Simulation summary

When the scandium vanadium phosphide Sc3VP4 (P3m1) is calculated with DFT (PBEsol), the density is 3.799 g/cm³, the mean distance to the nearest neighbour is 2.530 Å, the lattice constant a is 3.588 Å, the lattice constant c is 12.14 Å and the mean distance from the Sc site to its 6 nearest neighbours is 2.613 Å. When ZrSi2O6 (C2/m) is calculated with DFT (PBEsol), the bulk modulus is 229 GPa.